Relaxed structures from a DFT study of these cases:
- an O vacancy with added 2 H near the interface of Al2O3 on Al0.25Ga0.75N(0001)
- an O vacancy near the interface of Al2O3 on Al0.25Ga0.75N(0001)

They can include metastable forms and reference structures, such as a clean host or a free molecule. Learned potentials proposed many of the starting structures, and made any amorphous part.

A periodic cell (Al71Ga56H6N75O78), relaxed in r2SCAN:
286
Lattice="11.4785 0 0 -0.4415 11.47 0 -0.3357 -0.4538 23.5157" pbc="T T T"
N 3.494 0.883 0.005
N 5.573 3.178 0.018
N 7.837 5.496 0.046
N 0.799 10.088 0.042
N 8.716 2.397 0.139
N 2.521 4.002 0.122
N 10.945 4.797 0.11
N 0.354 1.681 0.185
N 4.707 6.295 0.186
N 6.912 8.592 0.169
N 3.944 9.328 0.245
N 6.533 0.162 0.306
N 1.732 7.081 0.266
N 10.035 7.844 0.31
N 9.11 10.919 0.322
Al 5.174 1.458 0.726
Ga 2.178 2.176 0.727
Ga 10.472 3.002 0.747
Ga 7.346 3.72 0.689
Ga 4.319 4.465 0.765
Ga 1.215 5.257 0.812
Ga 9.564 6.001 0.81
Ga 6.535 6.762 0.78
Al 3.481 7.571 0.845
Ga 0.351 8.351 0.848
Ga 2.559 10.624 0.763
Ga 10.956 11.339 0.804
Al 8.28 0.718 0.88
Ga 8.662 9.089 0.899
Al 5.663 9.836 0.859
N 5.173 1.388 2.666
N 2.157 2.162 2.695
N 10.516 2.964 2.695
N 7.397 3.723 2.68
N 4.318 4.486 2.718
N 6.522 6.795 2.73
N 3.398 7.555 2.728
N 5.661 9.887 2.741
N 2.554 10.663 2.717
N 10.949 11.365 2.743
N 8.238 0.677 2.755
N 1.239 5.302 2.756
N 9.609 6.01 2.758
N 0.393 8.301 2.786
N 8.723 9.085 2.811
Al 6.503 0.175 3.342
Al 3.447 0.925 3.337
Ga 5.639 3.188 3.323
Ga 2.55 3.971 3.342
Ga 0.367 1.693 3.351
Ga 8.736 2.47 3.352
Ga 10.949 4.741 3.378
Ga 7.831 5.498 3.361
Ga 4.753 6.278 3.356
Al 1.684 7.041 3.375
Ga 10.069 7.802 3.386
Ga 6.951 8.574 3.41
Ga 3.872 9.358 3.353
Ga 0.81 10.109 3.397
Ga 9.164 10.885 3.393
N 6.529 0.16 5.244
N 3.417 0.882 5.254
N 0.323 1.713 5.309
N 8.793 2.465 5.311
N 5.655 3.2 5.283
N 2.557 3.967 5.294
N 10.936 4.697 5.337
N 7.819 5.536 5.316
N 4.806 6.305 5.315
N 1.675 7.029 5.272
N 10.041 7.83 5.34
N 3.853 9.377 5.306
N 0.838 10.117 5.344
N 9.179 10.824 5.348
N 6.996 8.551 5.363
Ga 8.292 0.668 5.923
Ga 5.187 1.413 5.905
Ga 2.112 2.182 5.939
Al 10.516 2.949 5.938
Ga 7.427 3.722 5.915
Ga 4.33 4.496 5.893
Ga 1.235 5.245 5.946
Ga 9.617 6.013 5.924
Al 6.539 6.797 5.913
Ga 3.438 7.571 5.922
Ga 0.358 8.317 5.939
Al 8.74 9.073 5.937
Ga 5.643 9.854 5.933
Al 2.564 10.62 5.929
Ga -0.08 -0.092 5.954
N 4.292 4.482 7.846
N 6.551 6.796 7.809
N 8.758 9.082 7.844
N 2.591 10.588 7.836
N -0.04 -0.062 7.918
N 8.295 0.691 7.889
N 5.181 1.421 7.866
N 2.082 2.216 7.926
N 10.517 2.893 7.85
N 7.46 3.686 7.878
N 1.275 5.213 7.928
N 9.638 5.995 7.876
N 3.45 7.612 7.883
N 0.364 8.302 7.895
N 5.603 9.853 7.903
Al 8.775 2.431 8.444
Ga 5.65 3.211 8.429
Ga 4.775 6.291 8.413
Ga 6.522 0.174 8.522
Ga 3.413 0.905 8.514
Al 0.351 1.682 8.522
Al 2.59 3.958 8.478
Ga 10.94 4.704 8.506
Ga 7.858 5.511 8.463
Ga 1.697 7.037 8.513
Ga 10.076 7.778 8.505
Ga 6.977 8.592 8.466
Al 3.868 9.358 8.494
Ga 0.826 10.084 8.532
Ga 9.212 10.875 8.485
N 8.816 2.445 10.332
N 4.8 6.271 10.347
N 5.642 3.232 10.38
N 2.689 3.971 10.403
N 7.832 5.519 10.436
N 3.871 9.382 10.416
N 9.238 10.868 10.439
N 6.49 0.171 10.522
N 3.39 0.868 10.505
N 0.328 1.678 10.474
N 10.914 4.682 10.507
N 1.715 7.014 10.509
N 10.08 7.744 10.47
N 6.957 8.651 10.451
N 0.873 10.037 10.511
Ga 7.449 3.682 10.876
Al 4.43 4.538 10.943
Ga 1.269 5.188 10.914
Ga 5.136 1.489 11.046
Ga 2.102 2.218 11.048
Al 10.492 2.914 11.026
Ga 6.526 6.827 10.983
Ga 3.507 7.554 11.011
Ga 8.787 9.099 10.98
Al 5.609 9.874 11.006
Ga -0.03 -0.17 11.144
Ga 8.322 0.67 11.054
Ga 0.362 8.249 11.138
Al 2.566 10.585 11.131
Ga 9.567 5.989 11.167
H 8.435 0.733 12.59
O 7.414 3.311 12.729
O 4.878 4.749 12.696
H 6.526 7.17 12.656
O 1.291 5.021 12.787
O 3.91 7.28 12.85
O 9.096 9.004 12.832
O 5.343 9.751 12.769
O 4.727 2.073 12.905
O 10.449 2.964 12.87
O 1.857 2.429 12.988
O 8.883 6.102 13.039
O -0.206 10.803 12.979
O 2.627 10.775 12.953
O 0.223 7.92 13.096
Al 5.795 3.385 13.511
Al 8.349 7.676 13.637
Al 8.83 2.794 13.701
Al 0.535 3.573 13.667
Al 5.187 8.217 13.743
Al 3.816 5.695 13.82
Al 0.8 6.403 13.812
Al 4.186 10.651 13.837
Al 10.672 9.314 13.9
Al 3.301 2.29 13.995
Al 1.607 -0.195 14.178
O 8.646 1.273 14.649
O -0.421 5.334 14.566
O 6.947 8.401 14.662
O 5.513 0.338 14.805
O 3.927 3.869 14.79
Al 9.265 5.633 14.821
O 2.341 6.247 14.752
O 4.23 9.219 14.931
O 3.06 0.834 15.025
O 0.403 0.863 15.039
O 8.956 3.885 15.042
O 5.047 6.593 14.968
O 9.569 7.558 15.023
O 6.521 2.914 15.085
O 0.764 9.762 15.123
O 9.477 10.197 15.088
Al 10.151 0.458 15.26
Al 6.995 1.073 15.408
O 0.858 3.392 15.413
O 7.464 5.788 15.521
H 4.479 6.837 15.713
Al 8.011 9.53 15.795
Al 6.654 7.222 16.111
Al 7.421 4.079 16.19
Al 4.476 0.801 16.335
Al -0.178 4.722 16.316
O 7.21 10.95 16.367
Al 0.538 1.945 16.55
Al 2.184 6.399 16.512
Al 4.28 3.967 16.566
Al 3.97 9.069 16.66
O 10.299 1.254 16.793
O 9.658 5.647 16.788
O 2.441 8.14 16.762
Al 0.953 9.225 16.774
O 0.564 6.184 16.912
Al 9.705 7.441 16.924
O 7.991 8.164 16.947
O 6.142 1.329 17.012
O 3.816 2.348 17.083
O 5.874 4.459 17.232
O 5.273 7.868 17.159
O 3.211 5.213 17.293
O 10.78 8.831 17.276
O 3.921 10.719 17.287
O -0.256 3.399 17.531
O 8.429 3.664 17.658
Al 7.147 0.264 17.901
Al 9.579 2.369 17.943
O 1.507 1.346 17.975
O 1.552 9.864 18.361
Al 9.042 5.217 18.544
O 8.463 1.085 18.623
Al 3.259 2.27 18.784
O 9.717 7.121 18.809
Al 5.052 7.573 18.946
Al 10.263 9.233 18.972
Al 1.504 -0.04 19.116
Al 5.863 4.543 19.076
O 3.735 8.756 19.139
O 5.88 10.701 19.065
O 2.077 3.619 19.159
O 8.657 10.021 19.163
Al 4.067 10.611 19.228
O -0.649 10.943 19.184
Al 0.249 3.374 19.326
Al 2.901 5.237 19.269
O 4.625 5.921 19.302
O 1.678 6.583 19.319
O 3.389 0.566 19.45
O 10.622 4.852 19.445
O 10.525 2.069 19.472
O 4.758 3.192 19.516
Al 1.928 8.392 19.491
Al 9.82 0.396 19.56
O 7.508 5.128 19.555
Al -0.2 6.575 19.661
Al 7.095 9.614 19.718
O 6.497 8.015 19.753
O 0.108 8.431 19.914
O 1.574 -0.326 21.011
O 6.701 2.004 21.188
O 0.532 3.544 21.193
O 3.016 5.047 21.166
O 3.961 10.53 21.156
O 9.261 0.52 21.274
O 2.051 8.607 21.299
O 3.381 2.217 21.424
Al 5.21 2.847 21.437
O 5.774 4.682 21.386
O 10.798 6.287 21.423
O 8.923 3.77 21.452
Al 7.577 5.047 21.519
O 4.804 7.571 21.543
O 7.221 9.673 21.479
Al 3.167 0.394 21.562
O 8.006 6.847 21.576
O 10.006 9.198 21.583
Al 0.466 9.528 21.622
Al 10.578 4.466 21.73
Al 8.314 2.04 21.766
Al 2.216 3.561 21.77
Al 4.45 5.818 21.843
Al 6.614 7.991 21.754
Al 3.657 8.931 21.912
Al 9.618 7.459 22.005
Al 8.734 10.393 22.027
H 0.016 1.202 22.678
H 6.23 -0.307 22.796
H 1.361 6.642 22.76

A periodic cell (Al71Ga56H6N75O78), relaxed in r2SCAN:
286
Lattice="11.4785 0 0 -0.4415 11.47 0 -0.3357 -0.4538 23.5157" pbc="T T T"
N 3.493 0.888 0.006
N 5.577 3.181 0.021
N 7.837 5.498 0.047
N 0.801 10.092 0.043
N 8.714 2.398 0.139
N 2.523 4.003 0.124
N 10.944 4.802 0.114
N 0.354 1.685 0.186
N 4.709 6.297 0.189
N 6.912 8.595 0.171
N 3.939 9.329 0.247
N 6.532 0.163 0.307
N 1.732 7.082 0.263
N 10.036 7.849 0.302
N 9.114 10.922 0.324
Al 5.174 1.46 0.727
Ga 2.178 2.179 0.728
Ga 10.47 3.005 0.746
Ga 7.347 3.723 0.692
Ga 4.321 4.467 0.767
Ga 1.216 5.258 0.812
Ga 9.563 6.006 0.809
Ga 6.536 6.764 0.781
Al 3.48 7.571 0.845
Ga 0.351 8.353 0.844
Ga 2.559 10.628 0.764
Ga 10.957 11.342 0.808
Al 8.279 0.719 0.88
Ga 8.661 9.091 0.897
Al 5.66 9.836 0.86
N 5.171 1.386 2.667
N 2.155 2.159 2.696
N 10.511 2.961 2.694
N 7.394 3.72 2.682
N 4.317 4.484 2.72
N 6.519 6.792 2.732
N 3.395 7.552 2.728
N 5.657 9.884 2.741
N 2.551 10.662 2.718
N 10.945 11.363 2.745
N 8.234 0.675 2.755
N 1.237 5.298 2.757
N 9.604 6.009 2.757
N 0.39 8.299 2.784
N 8.718 9.083 2.809
Al 6.499 0.172 3.343
Al 3.445 0.923 3.339
Ga 5.637 3.185 3.326
Ga 2.549 3.967 3.341
Ga 0.365 1.691 3.351
Ga 8.732 2.466 3.353
Ga 10.944 4.738 3.374
Ga 7.827 5.495 3.362
Ga 4.75 6.275 3.357
Al 1.681 7.038 3.373
Ga 10.063 7.8 3.383
Ga 6.947 8.572 3.409
Ga 3.868 9.355 3.354
Ga 0.807 10.108 3.394
Ga 9.159 10.882 3.394
N 6.521 0.152 5.245
N 3.414 0.875 5.258
N 0.318 1.707 5.308
N 8.786 2.456 5.314
N 5.65 3.192 5.287
N 2.555 3.959 5.292
N 10.928 4.687 5.332
N 7.81 5.528 5.318
N 4.801 6.298 5.318
N 1.67 7.021 5.271
N 10.03 7.824 5.335
N 3.845 9.369 5.307
N 0.832 10.113 5.34
N 9.17 10.817 5.35
N 6.988 8.544 5.362
Ga 8.281 0.66 5.928
Ga 5.184 1.404 5.913
Ga 2.107 2.175 5.94
Al 10.508 2.939 5.938
Ga 7.42 3.713 5.92
Ga 4.327 4.488 5.896
Ga 1.228 5.232 5.934
Ga 9.61 6.005 5.916
Al 6.533 6.791 5.916
Ga 3.434 7.563 5.923
Ga 0.347 8.313 5.923
Al 8.728 9.066 5.938
Ga 5.636 9.846 5.935
Al 2.558 10.612 5.928
Ga 11.391 -0.097 5.95
N 6.545 6.788 7.813
N 8.74 9.072 7.846
N 2.581 10.577 7.838
N -0.051 -0.07 7.913
N 8.278 0.677 7.896
N 5.178 1.406 7.878
N 2.075 2.207 7.927
N 10.507 2.877 7.851
N 7.453 3.673 7.885
N 4.289 4.471 7.851
N 1.264 5.191 7.911
N 9.63 5.982 7.867
N 3.441 7.598 7.889
N 0.346 8.297 7.872
N 5.59 9.84 7.902
Ga 5.643 3.197 8.441
Ga 4.776 6.276 8.421
Ga 6.51 0.148 8.547
Ga 3.407 0.897 8.515
Al 0.346 1.67 8.524
Al 8.765 2.413 8.452
Al 2.586 3.947 8.478
Ga 10.929 4.688 8.491
Ga 7.852 5.5 8.46
Ga 1.667 7.019 8.471
Ga 10.063 7.767 8.488
Ga 6.958 8.585 8.482
Al 3.861 9.349 8.493
Ga 0.811 10.072 8.519
Ga 9.201 10.866 8.48
N 8.809 2.417 10.344
N 5.634 3.215 10.398
N 2.686 3.962 10.404
N 7.833 5.5 10.427
N 4.807 6.262 10.367
N 1.658 6.989 10.438
N 10.064 7.729 10.447
N 3.85 9.361 10.425
N 9.228 10.857 10.429
N 3.384 0.86 10.505
N 0.325 1.664 10.482
N 10.905 4.659 10.484
N 6.931 8.648 10.473
N 0.85 10.021 10.496
N 6.47 0.124 10.564
Ga 7.447 3.667 10.873
Ga 1.255 5.171 10.897
Ga 3.442 7.513 10.913
Al 10.489 2.899 11.026
Al 4.425 4.53 10.968
Ga 6.546 6.814 11.016
Ga 8.775 9.088 10.959
Ga -0.048 -0.188 11.141
Ga 8.31 0.641 11.073
Ga 5.134 1.466 11.061
Ga 2.101 2.208 11.056
Ga 9.577 5.967 11.135
Ga 0.342 8.232 11.12
Al 5.566 9.832 11.085
Al 2.538 10.575 11.105
H 8.422 0.669 12.609
O 7.436 3.314 12.729
O 4.888 4.746 12.717
H 6.786 7.125 12.659
O 1.249 5.012 12.761
O 3.527 7.19 12.77
O 9.096 8.979 12.8
O 4.759 2.047 12.948
O 10.469 2.97 12.872
O 5.206 9.656 12.897
O 2.547 10.763 12.911
O 1.888 2.438 13.009
O 9.027 6.074 13.002
O -0.261 10.777 12.98
O 0.234 7.9 13.067
Al 5.828 3.386 13.524
Al 8.338 7.62 13.553
Al 8.856 2.834 13.708
Al 0.555 3.58 13.667
Al 0.856 6.402 13.797
Al 4.436 8.259 13.791
Al 3.89 5.697 13.913
Al 10.629 9.251 13.903
Al 4.026 10.889 13.949
Al 3.327 2.303 14.016
H 6.525 9.228 13.956
Al 1.122 11.19 14.135
O 8.713 1.312 14.646
O -0.368 5.369 14.604
O 7.06 8.683 14.604
O 3.973 3.882 14.822
Al 9.322 5.676 14.8
O 2.347 6.192 14.795
O 5.038 6.873 14.757
O 5.658 0.311 14.866
O 3.237 0.725 14.938
O 8.974 3.942 15.031
O 9.563 7.594 14.98
O 3.877 9.405 14.995
O 0.49 0.838 15.066
O 6.571 2.938 15.098
O 0.732 9.696 15.103
O 9.511 10.225 15.087
Al 10.211 0.476 15.245
O 0.872 3.381 15.412
O 7.43 5.871 15.405
Al 7.09 1.12 15.459
Al 6.43 7.248 15.935
Al 8.09 9.593 15.881
Al 7.453 4.161 16.163
Al -0.154 4.737 16.329
Al 4.589 0.804 16.385
O 7.315 11.026 16.441
Al 2.223 6.369 16.547
Al 0.563 1.956 16.564
Al 4.317 3.97 16.598
Al 3.884 9.084 16.74
O 10.33 1.276 16.783
O 9.648 5.679 16.761
O 2.384 8.113 16.826
Al 0.902 9.189 16.769
Al 9.604 7.458 16.921
O 7.899 8.141 16.869
O 0.608 6.137 17.001
O 6.205 1.379 17.058
O 3.838 2.332 17.063
O 5.236 7.942 17.146
O 5.909 4.511 17.22
O 3.227 5.17 17.342
O 10.713 8.834 17.264
O 3.966 10.752 17.347
O -0.235 3.41 17.536
O 8.455 3.692 17.637
Al 9.614 2.4 17.943
Al 7.192 0.309 17.962
O 1.545 1.353 17.971
O 1.532 9.874 18.331
Al 9.041 5.239 18.547
O 8.502 1.143 18.665
Al 3.252 2.267 18.768
O 9.681 7.115 18.804
Al 5.065 7.597 18.911
Al 10.26 9.249 18.974
Al 1.517 -0.037 19.111
Al 5.872 4.571 19.075
O 3.738 8.784 19.129
O 8.656 10.037 19.142
O 5.91 10.747 19.112
O 2.085 3.612 19.183
O -0.641 10.953 19.183
Al 0.266 3.403 19.338
Al 2.924 5.231 19.282
O 4.643 5.949 19.308
Al 4.1 10.637 19.261
O 10.62 4.86 19.437
O 1.701 6.579 19.357
O 3.395 0.575 19.472
O 10.575 2.081 19.475
O 4.754 3.218 19.489
Al 1.931 8.392 19.47
Al 9.852 0.428 19.577
O 7.517 5.128 19.563
Al -0.193 6.576 19.633
Al 7.107 9.623 19.727
O 6.491 8.034 19.758
O 0.107 8.423 19.877
O 1.576 -0.316 21.01
O 6.701 2.011 21.183
O 0.539 3.571 21.204
O 3.037 5.044 21.173
O 3.971 10.537 21.172
O 9.277 0.53 21.283
O 2.048 8.625 21.284
O 3.397 2.228 21.432
Al 5.212 2.858 21.438
O 5.779 4.686 21.387
O 10.798 6.295 21.408
O 8.929 3.773 21.455
Al 7.582 5.051 21.519
O 7.243 9.674 21.485
Al 3.171 0.405 21.562
O 8.005 6.853 21.576
O 4.805 7.582 21.555
O 10.021 9.207 21.567
Al 0.474 9.54 21.624
Al 10.579 4.48 21.736
Al 8.313 2.047 21.767
Al 2.225 3.568 21.772
Al 4.46 5.828 21.846
Al 6.614 7.998 21.755
Al 3.652 8.934 21.914
Al 9.621 7.464 21.995
Al 8.75 10.401 22.031
H 0.017 1.205 22.68
H 6.227 -0.307 22.797
H 1.36 6.64 22.758

A periodic cell (Al71Ga56H6N75O78, charge +1, net moment 1 μB), relaxed in r2SCAN:
286
Lattice="11.4785 0 0 -0.4415 11.47 0 -0.3357 -0.4538 23.5157" pbc="T T T"
N 3.489 0.886 0.012
N 5.574 3.18 0.022
N 8.717 2.397 0.148
N 2.524 4.002 0.126
N 10.945 4.796 0.126
N 7.838 5.494 0.053
N 0.798 10.092 0.061
N 0.352 1.683 0.195
N 4.707 6.292 0.198
N 6.911 8.59 0.177
N 3.939 9.325 0.249
N 6.531 0.162 0.311
N 1.729 7.081 0.273
N 10.036 7.843 0.318
N 9.11 10.918 0.335
Al 5.172 1.459 0.727
Ga 2.176 2.179 0.73
Ga 7.346 3.72 0.692
Ga 10.47 3.002 0.757
Ga 4.319 4.463 0.771
Ga 1.217 5.257 0.818
Ga 9.562 6.002 0.817
Ga 6.535 6.761 0.785
Ga 2.561 10.625 0.767
Ga 10.954 11.341 0.815
Al 8.277 0.718 0.885
Al 3.479 7.571 0.85
Ga 0.349 8.352 0.855
Ga 8.66 9.088 0.904
Al 5.659 9.835 0.86
N 5.168 1.393 2.668
N 2.151 2.167 2.699
N 10.51 2.968 2.704
N 7.392 3.727 2.684
N 4.314 4.489 2.725
N 6.518 6.797 2.735
N 3.394 7.558 2.733
N 5.656 9.89 2.744
N 2.55 10.667 2.722
N 8.234 0.682 2.76
N 1.236 5.304 2.762
N 9.604 6.014 2.765
N 0.388 8.304 2.793
N 8.718 9.088 2.816
N 10.944 11.37 2.752
Al 6.498 0.181 3.341
Al 3.442 0.931 3.336
Ga 5.635 3.192 3.323
Ga 2.546 3.974 3.344
Ga 0.362 1.698 3.354
Ga 8.73 2.474 3.354
Ga 10.945 4.745 3.38
Ga 7.826 5.501 3.363
Ga 4.749 6.282 3.357
Al 1.68 7.045 3.378
Ga 10.063 7.806 3.388
Ga 6.946 8.578 3.409
Ga 3.867 9.362 3.352
Ga 0.805 10.114 3.397
Ga 9.158 10.889 3.395
N 6.52 0.173 5.243
N 3.408 0.893 5.254
N 0.314 1.721 5.312
N 8.783 2.475 5.314
N 5.646 3.21 5.283
N 2.549 3.975 5.297
N 10.928 4.705 5.341
N 7.809 5.543 5.319
N 4.798 6.313 5.316
N 1.668 7.035 5.276
N 10.032 7.838 5.341
N 3.844 9.384 5.305
N 0.828 10.125 5.343
N 6.989 8.559 5.362
N 9.169 10.834 5.35
Ga 8.283 0.679 5.921
Ga 5.178 1.425 5.901
Ga 2.101 2.19 5.937
Al 10.505 2.956 5.94
Ga 7.416 3.73 5.916
Ga 4.323 4.505 5.89
Ga 1.226 5.252 5.944
Ga 9.607 6.022 5.919
Al 6.531 6.806 5.914
Ga 3.432 7.579 5.918
Ga 0.349 8.325 5.931
Al 8.73 9.084 5.936
Ga 5.636 9.864 5.922
Al 2.554 10.629 5.921
Ga 11.39 -0.083 5.952
N 4.281 4.495 7.841
N 6.54 6.81 7.812
N 8.746 9.096 7.845
N 2.575 10.602 7.825
N -0.053 -0.05 7.915
N 8.286 0.708 7.887
N 5.169 1.439 7.86
N 2.067 2.227 7.921
N 10.502 2.903 7.855
N 7.444 3.699 7.878
N 1.262 5.222 7.927
N 9.623 6.006 7.87
N 3.443 7.622 7.881
N 0.353 8.311 7.886
N 5.595 9.87 7.884
Ga 5.635 3.23 8.433
Ga 4.767 6.297 8.414
Ga 6.51 0.189 8.505
Ga 3.4 0.918 8.498
Al 0.338 1.692 8.523
Al 8.757 2.448 8.454
Al 2.582 3.967 8.472
Ga 10.922 4.714 8.493
Ga 7.845 5.519 8.46
Ga 1.686 7.048 8.497
Ga 10.064 7.789 8.491
Ga 6.961 8.612 8.462
Al 3.862 9.378 8.471
Ga 0.812 10.094 8.518
Ga 9.199 10.892 8.483
N 8.789 2.468 10.346
N 5.615 3.259 10.383
N 2.674 3.977 10.393
N 7.818 5.531 10.429
N 4.792 6.282 10.354
N 6.937 8.685 10.445
N 3.864 9.416 10.38
N 9.22 10.894 10.438
N 6.475 0.196 10.488
N 3.375 0.882 10.478
N 0.313 1.69 10.48
N 10.894 4.693 10.485
N 1.708 7.026 10.491
N 10.067 7.755 10.453
N 0.852 10.044 10.493
Ga 7.415 3.702 10.906
Ga 1.254 5.194 10.882
Ga 5.126 1.502 11.011
Ga 2.095 2.224 11.042
Al 10.472 2.929 11.031
Al 4.401 4.555 10.972
Ga 6.525 6.854 10.972
Ga 3.503 7.599 10.953
Ga 8.775 9.119 10.962
Al 5.586 9.915 11.016
Ga -0.046 -0.164 11.143
Ga 8.295 0.69 11.056
Ga 9.557 5.999 11.134
Ga 0.351 8.255 11.119
Al 2.549 10.597 11.096
H 8.352 0.744 12.595
H 6.678 7.184 12.626
O 4.801 4.761 12.748
O 1.226 4.99 12.731
O 7.343 3.355 12.757
O 3.945 7.459 12.775
O 9.117 9.002 12.802
O 5.304 9.887 12.776
O 4.732 1.989 12.864
O 10.426 2.974 12.873
O 2.577 10.772 12.898
O 1.876 2.405 12.988
O 8.925 6.104 13.023
O -0.227 10.782 12.972
O 0.234 7.887 13.062
Al 5.698 3.333 13.598
Al 0.547 3.55 13.648
Al 8.325 7.695 13.587
Al 8.784 2.813 13.709
Al 3.975 5.986 13.79
Al 0.859 6.38 13.768
Al 5.164 8.373 13.784
Al 10.667 9.276 13.891
Al 4.111 10.802 13.867
Al 3.318 2.186 13.986
Al 1.164 11.192 14.154
O 8.709 1.277 14.646
O -0.348 5.328 14.566
O 6.972 8.512 14.622
H 6.758 5.671 14.686
O 2.421 6.21 14.671
O 5.578 0.38 14.84
O 4.129 3.584 14.829
Al 9.392 5.663 14.759
O 5.176 6.779 14.832
O 4.174 9.345 14.933
O 3.154 0.671 14.964
O 8.96 3.947 15.023
O 9.554 7.554 14.991
O 0.473 0.816 15.054
O 6.65 2.878 15.09
O 0.744 9.682 15.095
O 9.497 10.186 15.081
Al 10.204 0.443 15.245
Al 7.073 1.052 15.44
O 0.879 3.357 15.395
O 7.377 5.806 15.429
Al 8.028 9.535 15.785
Al 6.465 7.336 16.048
Al 7.492 3.984 16.24
Al -0.115 4.704 16.312
Al 4.555 0.774 16.376
Al 2.293 6.363 16.448
O 7.264 10.958 16.398
Al 0.576 1.922 16.555
Al 4.336 3.882 16.585
Al 3.944 9.075 16.641
O 9.63 5.659 16.733
O 2.448 8.113 16.738
O 10.338 1.251 16.778
Al 0.939 9.151 16.757
O 0.656 6.153 16.856
Al 9.639 7.442 16.921
O 7.929 8.12 16.897
O 6.206 1.339 17.049
O 3.836 2.275 17.121
O 5.941 4.42 17.224
O 5.247 7.956 17.209
O 3.247 5.133 17.266
O 10.749 8.802 17.263
O 3.95 10.709 17.331
O -0.212 3.391 17.532
O 8.5 3.648 17.678
Al 7.191 0.257 17.939
O 1.531 1.323 17.979
Al 9.644 2.348 17.957
O 1.533 9.824 18.337
O 8.514 1.083 18.641
Al 9.064 5.222 18.56
Al 3.269 2.242 18.811
O 9.7 7.074 18.791
Al 5.04 7.59 18.964
Al 10.279 9.239 18.959
Al 1.523 -0.07 19.106
Al 5.876 4.548 19.083
O 5.907 10.703 19.098
O 2.096 3.599 19.176
O 3.717 8.755 19.208
O 8.669 9.999 19.164
O -0.635 10.934 19.181
Al 0.278 3.375 19.339
Al 2.916 5.221 19.254
O 4.634 5.92 19.273
O 1.68 6.563 19.321
Al 4.092 10.597 19.256
O 10.645 4.843 19.432
O 3.392 0.538 19.478
O 10.578 2.055 19.486
O 4.771 3.192 19.515
Al 1.918 8.373 19.5
Al 9.852 0.393 19.588
O 7.525 5.113 19.556
Al -0.198 6.562 19.664
Al 7.111 9.596 19.733
O 6.493 8.007 19.777
O 0.092 8.405 19.902
O 1.573 -0.341 21.015
O 6.708 2.003 21.195
O 0.542 3.553 21.207
O 3.033 5.042 21.163
O 3.971 10.524 21.186
O 9.277 0.516 21.291
O 2.028 8.593 21.316
O 3.388 2.213 21.423
Al 5.216 2.847 21.436
O 5.781 4.685 21.384
O 10.79 6.275 21.424
O 8.934 3.765 21.459
Al 7.586 5.043 21.523
O 7.239 9.662 21.492
Al 3.168 0.385 21.565
O 8.009 6.842 21.584
O 4.802 7.56 21.558
O 10.021 9.197 21.6
Al 0.464 9.529 21.644
Al 10.585 4.46 21.75
Al 8.32 2.037 21.775
Al 2.228 3.562 21.771
Al 6.614 7.984 21.762
Al 4.455 5.812 21.858
Al 3.646 8.918 21.911
Al 9.62 7.455 22.011
Al 8.744 10.388 22.042
H 0.011 1.203 22.688
H 6.226 -0.309 22.801
H 1.359 6.644 22.768
